[DFT-LDA] Rb2PoCl6 [Fm-3m]: formation energy = -1.66 eV per atom
[r²SCAN] GaTl2LiF6 [P-3m1]: formation energy = -2.59 eV per atom
[PET-MAD-S 1.6+D3(BJ) (machine-learned potential)] SnGe3S8 [C2/m]: formation energy = -0.41 eV per atom
[r2SCAN-L] TiTaHfAl5 [P4/mmm]: formation energy = -0.38 eV per atom
[PET-OMat-S (machine-learned potential)] TaAu3Te4 [P-43m]: formation energy = -0.25 eV per atom
[DFT-LDA] TlSr [Pm-3m]: formation energy = -0.53 eV per atom
[GGA-PBEsol] Ga5CoLa [P4/mmm]: formation energy = -0.45 eV per atom
[HSE] Rh2Al2Sn [P-3m1]: formation energy = -0.83 eV per atom
[PET-OMat-S (machine-learned potential)] Ga4In2P3Sb3 [P3m1]: formation energy = -0.15 eV per atom
[OFR2] SnAu [P2/m] (remark: doubtful: it includes the strain energy of another functional's geometry): formation energy = 0.03 eV per atom; vs experiment: SnAu (nickel arsenide structure, P63/mmc): formation enthalpy -31 kJ/mol
[GGA-PBEsol] Zn2HgCd5Se8 [P3m1]: formation energy = -0.53 eV per atom
[r²SCAN] AlGa4PAs4 [R3m]: formation energy = -0.50 eV per atom
[TM] CdHg3S4 [P-43m]: formation energy = -0.23 eV per atom
[r²SCAN] SbAlB2P4 [Pm]: formation energy = 0.07 eV per atom
[HSE] Hg3ZnSe2Te2 [Cmm2]: formation energy = -0.39 eV per atom
[LDA+SOC] FrKCl2 [R-3m]: formation energy = -2.06 eV per atom
[WC] Cu2RhSc [I4/mmm] (remark: doubtful: it includes the strain energy of another functional's geometry): formation energy = -0.47 eV per atom
[PET-OMAD-S (machine-learned potential)] In2CuAuTe4 [I-4]: formation energy = -0.18 eV per atom
[r²SCAN] BiSbSe3 [P2_1/m]: formation energy = -0.31 eV per atom
[MACE-MPA-0 (machine-learned potential)] TaSiAs [P4/nmm]: formation energy = -0.52 eV per atom
[DFT-LDA] In6PSb5 [Pmm2] (remark: doubtful: it includes the strain energy of another functional's geometry): formation energy = -0.10 eV per atom
[r²SCAN] VZr3Ti4Ge4 [I-42m]: formation energy = -0.49 eV per atom
[r²SCAN] Ni2SmP2 [Fmmm]: formation energy = -1.03 eV per atom
[HSE] Ti2InC [R3m]: formation energy = -0.79 eV per atom